Formula & Symmetry & System & Theory & Remark & Result \\
\hline
oxygen vacancy near the a-SiO2/a-InGaZnO4 interface (model 2) & - & 2.1 Å into the amorphous InGaZnO4 from interface 2, total charge +1, reaction: H in the O vacancy → the vacancy + H on a nearby anion & DFT (r2SCAN) & one path at one site in one model; an end point may not be fully relaxed; may include a change elsewhere in the stack; the reactants have a lower arrangement; not checked against measurements & Ea (forward) 1.02 eV \\
C & Fd-3m & Cd on C's site, charge +1, 3 unpaired electrons, no free-carrier scattering, 1e20 defects/cm³ & PBEsol (partly with r2SCAN force constants) + T-matrix and Boltzmann transport & the same calculation in r2SCAN missed its lab check on dopants that give free carriers; leaves out scattering by the defect's spin or reorientation; from a small supercell, whose images affect the defect strongly & phonon thermal conductivity at 300 K with the defect's mass mismatch but unchanged force constants 534 W/(m K); κ_lat at 300 K with the defect modeled as a pure force-constant perturbation 754 W/(m K) \\
α-Al2O3 & No. 167 & interstitial sodium & DFT (r2SCAN) & this charge state isn't settled & shortest Na–O bond length, q = 0 2.08 Å \\
pristine (100) surface of TiN & - & reaction [C5H4N]* + Ru(tmm)(CO)3 → [C5H4N]Ru(tmm)(CO)2* + CO (Ru(tmm)(CO)3 = tricarbonyl(trimethylenemethane)ruthenium) at a full inhibitor layer of pyridine (bound by pyridine → C5H4N* + ½ H2; 4.5 per nm²), 1.78 nm² of surface per supercell & optB88-vdW//r2SCAN+rVV10 & not checked against measurements; from a constrained structure, not a true saddle & TS energy relative to separated reactants 6.30 eV \\
β-Si3N4 & P63/m & Si on N's site next to a vacancy of N, charge +1, spin 1/2, on the N site with 3 Si at a mean 1.73 Å and the N site with 3 Si at a mean 1.74 Å, about C1 symmetry, nucleus: N with 3 Si at 1.71 to 1.73 Å, 1.73 Å from the atom with the most spin & r2SCAN on HSE06 geometries & in a test radical the isotropic part was over 25% off the all-electron value & ¹⁴N Fermi contact hyperfine constant 21.3 MHz; axial part b of the ¹⁴N hyperfine interaction (A∥ = a_iso + 2b) 2.51 MHz \\
HCOOH* → COOH* + H* on Mo(111) & - & - & harmonic transition-state theory on RPBE//rev-vdW-DF2 & - & lg(k_fwd/s⁻¹) at 200 °C 9.5; lg(k_fwd/s⁻¹) at 300 °C 10.1; lg(k_fwd/s⁻¹) at 400 °C 10.5; log10 of the reverse reaction rate per site in s⁻¹ at unit coverages and 300 °C 5.8; log10 of the reaction probability per gas-surface collision at 300 °C -0.1 \\
amorphous 1:2:1 indium-gallium-zinc oxide & - & In atom (neighbours O at 2.06, 2.09, 2.10, 2.13, 2.30 and 2.62 Å; nearest metal Ga at 2.95 Å; 4.78 Å from the defect) at an O vacancy (charge +1; the missing O was bonded to 1 In, 2 Ga and 1 Zn; nearest metals Ga at 1.8 Å, In at 1.9 Å, Ga at 2.1 Å, Zn at 2.5 Å and Zn at 3.5 Å) & LAK on r2SCAN geometries & not checked against measurements; a learned potential made the glass; the isotropic part lacks core polarization; this form is never the stable one in HSE06 & ¹¹⁵In isotropic hyperfine coupling constant 25.0 MHz; principal value of A(¹¹⁵In) with the smallest magnitude 23.7 MHz; middle eigenvalue of the In-115 hyperfine matrix (ordered by magnitude) 23.7 MHz; principal value of A(¹¹⁵In) with the largest magnitude 27.5 MHz \\
second intermediate in the aqueous cleavage of the Si-O bond of SiF3-OSiH3 (a cluster model of SiO2) by HF with H3PO4 & - & 3 further explicit waters, etchant at 1 mol/L, its parts already together, associative path; at this point: adduct & B3LYP-D4/C-PCM & - & Si–O_LG distance (LG: leaving group) 1.753 Å \\
(111)-oriented SrTiO3/SrSnO3 perovskite superlattice & - & 2 and 2 cation planes in turn, stress-free, space group Pc, pseudocubic axes a ≤ b ≤ c & DFT (PBEsol) & the same calculation in PBEsol on the r2SCAN+rVV10 structure missed its lab check & optical dielectric constant along the a axis 5.10; ε^∞_bb 5.13; ε∞ (E ∥ c) 5.13 \\
vacuum-separated Hf0.5Zr0.5O2 (100) slab containing 2 cation layers and constructed from the monoclinic structure (space group P21/c) & - & Hf/Zr/Hf/Zr plane sequence, bare faces & r2SCAN+rVV10 & not checked against measurements & mean QTAIM charge of the cations in cation plane 1 from the surface (top and bottom averaged) 2.56 e \\
AlN(0001), with NH2 on three in four of the top Al atoms and NH3 on the rest & - & bis(acetylacetonato)dioxomolybdenum adsorbed, 1.00 nm² cell, gas at 10 Pa & transition-state theory on HSE06-D3(BJ)//r2SCAN+rVV10 & not checked against measurements; crowded by its periodic images; the polar slab has an unscreened field & log10 of the equilibrium fractional coverage by the intact molecule at 250 °C, ignoring reactions -5.5 \\
the gas-phase dissociation MgCl(NCO) → Mg(NCO) + Cl & - & - & PBE0-D3(BJ)//ωB97X-D3(BJ) & not checked against measurements & bond dissociation energy at 0 K 4.62 eV \\
amorphous InGaZnO4 (cooled at 3 K/ps) & - & O atom (bonded to 1 In, 2 Ga and 1 Zn; 2.87 Å from the defect) at an O vacancy holding one H (charge +1; as H on metal; the missing O was bonded to 2 In and 1 Ga; nearest metals Ga at 1.8 Å, In at 2.0 Å, In at 2.4 Å, Zn at 3.2 Å and Zn at 3.3 Å) & DFT (r2SCAN) & not checked against measurements; a learned potential made the glass; without the cell's charged background, about 0.2 eV higher per unit of positive charge; with the core hole its sign may differ & initial-state chemical shift of the O 1s binding energy from its mean in the defect-free film 1.02 eV; defect-induced initial-state shift in the O 1s binding energy of the same atom 0.16 eV \\
otherwise clean Si(001)-(2×1) surface & - & band of the scissor of SiH2 bonded to Ge and Si (one mode per cell) at the reacting site before the step SiH2* → SiH* + H* (bridging neighbouring atoms of two dimers in one row (Si and Ge)), computational cell 2.4 nm² in area & DFT (PBEsol) & not checked against measurements & per-cell infrared absorption intensity for light polarized normal to the surface 42 km/mol \\
an adatom of S on free-standing monolayer MoS2 (2H) under 2% biaxial tension & - & - & rev-vdW-DF2 & not checked against measurements & neutral defect formation energy (α-sulfur reference) 1.01 eV; neutral defect formation energy (Mo-rich) 2.33 eV; neutral defect formation energy (S-rich) 1.01 eV \\
CuAu-I ordered InGaAs2 & - & substitutional iridium impurity at the gallium site, spin magnetic moments of 1 and 2 μB in charge states +1 and 0, respectively & hybrid DFT (HSE06) & the spin is unsure & generalized coordinate change ΔQ, charge states +1/0 2.93 amu^½ Å; maximum atomic displacement between charge states +1 and 0 0.11 Å \\
the gas-phase dissociative electron attachment e⁻ + BMe2(NHMe) → BMe2⁻ + NHMe & - & - & ωB97M-V//ωB97X-D3(BJ) & not checked against measurements & minimum energy thermochemically required for the reaction at 0 K 5.56 eV \\
glassy ZrO2 & - & one Ne atom, site of lowest insertion energy in one supercell, nearest atom of the unperturbed glass 2.38 Å from its center, tightest contact Ne–Zr 2.52 Å & PBE0-D3(BJ) on r2SCAN+rVV10 geometries & not checked against measurements; a learned potential made the glass & binding energy of the dissolved species in the host (free gas as zero, negative if bound) 0.49 eV \\
pseudomorphic Ti on W(110) & - & - & r2SCAN+rVV10 & - & lower principal misfit strain (positive if stretched) (against its own hcp (0001)) -11.8 %; higher principal misfit strain (positive if stretched) (against its own hcp (0001)) 8.0 %; biaxial misfit strain relative to bcc (110) at equal atomic volume (tensile positive) -2.7 % \\
non-crystalline SiO2 with 4.1 surface OH groups per square nanometer & - & reaction O-[C3H9Si]* + Ru(acac)2(CO)2 → O-Ru(acac)(CO)2* + [C3H9Si]acac (Ru(acac)2(CO)2 = bis(acetylacetonato)dicarbonylruthenium) at a full inhibitor layer of (dimethylamino)trimethylsilane (bound by SiMe3(NMe2) + H* → SiC3H9* + C2H7N; 2.8 per nm²), less one molecule per cell,, 1.45 nm² surface unit cell, gas-phase pressure of 10 Pa & transition-state theory on optB88-vdW//r2SCAN+rVV10 & not checked against measurements; a higher saddle may lie on the way; crowded by its periodic images; one patch of a glass that a learned potential made; the slab has a lower form; with estimated vibrations & log10 k_fwd (k_fwd in s⁻¹, adsorbed reactant) at 250 °C -17.3 \\
gas-phase reaction GeMe3(NEtMe) → GeMe2(NEtMe) + Me & - & - & ωB97M(2)//PBE0-D3(BJ) & - & BDE at 298 K 328.2 kJ mol⁻¹ \\
YF3(010) & - & reaction Y(acac)* + 2 F* → Y vacancy + YF2(acac)(g) at a top Y atom (originally bonded to 8 F), 1.66 nm² cell & ωB97M-V//r2SCAN+rVV10 & not checked against measurements & E_des(etch product) 5.96 eV \\
gas-phase DEA pathway from ZrCl(OH) to the fragment anion OH⁻ and its neutral counterpart ZrCl & - & - & CCSD(T)//ωB97X-D3(BJ) & not checked against measurements; a ground state's spin is unsure & minimum energy thermochemically required for the reaction at 0 K 4.07 eV \\
a-SiBCN containing 8 at.% H (Si28B24N54C8H10 cell) & - & reaction Si-C + H2 → Si-H + H-C of one molecule with one Si-C bond, lowest-lying among such bonds considered & r2SCAN on r2SCAN+rVV10 geometries & the same calculation in r2SCAN+rVV10 missed its lab check on reaction energies; the glass is a bond-switching model; this glass's gap and easiest reactions may be those of defects; the attacked bond doesn't fully break & E(product) − E(empty glass) − E(free molecule) -1.93 eV \\
cubic Y2O3 & Ia-3 & vacancy of O, net spin 0 μB at charge +2 and 1 μB at charge +1 & DFT (r2SCAN) & - & generalized coordinate change ΔQ, charge states +2/+1 2.53 amu^½ Å; maximum atomic displacement between charge states +2 and +1 0.14 Å \\
lithium–niobium neutral-atom pair in isolation & - & lowest state found, head-on (180° c.m. scattering), c.m. energies & scalar-relativistic LDA & not checked against measurements & r_min(E = 1000 eV) 0.3132 Å; r_min(E = 3000 eV) 0.1802 Å \\
(0001) face of ruthenium with 25% of its hcp hollows filled by oxygen in a 2×2 superstructure & - & N atom (in N2; bonded to N, and to Ru of the surface) of reacted N2O (split into N2 (on Ru) and O (on Ru)), 0.99 nm⁻² coverage & r2SCAN ΔSCF on r2SCAN+rVV10 geometries & not checked against measurements; other products may be lower & core-level N 1s binding-energy shift (relative to N bonded to N and O in gaseous N2O, after adding the adsorbate-free surface's work function) -7.07 eV; initial-state part of the N 1s shift (relative to N bonded to N and O in gaseous N2O, after adding the adsorbate-free surface's work function) -2.39 eV; final-state (screening) part of the N 1s shift (relative to N bonded to N and O in gaseous N2O, after adding the adsorbate-free surface's work function) -4.68 eV \\
m-HfO2 & - & substitutional molybdenum impurity at the hafnium site, ground-state structure at each charge state q & DFT (r2SCAN) & not checked against measurements & V_rel (q = 0) -2.5 Å3 \\
gas-phase dissociation CoCp(OH2)⁻ (rearranged) → CoCp⁻ + H2O & - & - & ωB97M-V//ωB97X-D3(BJ) & not checked against measurements; a structure keeps a stray imaginary mode & fragmentation energy at 0 K 1.51 eV \\
amorphous Ga-Zn oxide (Ga:Zn = 1:2) & - & O atom (bonded to 1 Ga and 2 Zn; 3.71 Å from the defect) at interstitial H (charge -1; as a hydroxyl; nearest metals Ga at 2.3 Å, Zn at 2.3 Å, Zn at 2.4 Å, Zn at 2.6 Å and Zn at 2.7 Å) & DFT (r2SCAN) & such values missed their lab check; a learned potential made the glass; metals trap two of the electrons, and in HSE06 such forms are almost never as stable as charge +1; includes a lasting rearrangement of the glass & ¹⁷O quadrupolar coupling constant C_Q 3.10 MHz; electric field gradient asymmetry parameter 0.84 \\
Al3Ti & I4/mmm & free-standing 0.79 nm diameter [100] nanowire, D022 structure, 12 atoms per repeat, as Al9Ti3, 300 K, current along the wire & PBEsol on rescaled r2SCAN geometries & not checked against measurements & ballistic conductance at E − EF = -0.2 eV 3.15 G₀; ballistic conductance at E − EF = -0.1 eV 2.61 G₀; ballistic conductance at E − EF = +0.1 eV 2.21 G₀; ballistic conductance at E − EF = +0.2 eV 2.41 G₀ \\
orthorhombic (Pca2_1) Hf0.5Zr0.5O2(111) ferroelectric capacitor with Ru(0001) electrodes at zero bias & - & 6 cation planes thick, ordered alloy, hcp Ru strained to fit the film, abrupt single-domain model, polarization counted from cubic fluorite, with 1/2 O removed for each outermost cation at its top interface, polarized toward the top interface, at the interface that the polarization points toward & r2SCAN+rVV10 & not checked against measurements & interlayer spacing between the last cation layer of the film and the first electrode layer 2.46 Å; first-layer buckling of the electrode 0.13 Å; σ_Bader (electrode half next to the interface) -3.87 e/nm²; average net Bader charge of the outermost O in the film -1.28 e; greatest out-of-plane protrusion of the film's O atoms past its interfacial cation layer 0.39 Å \\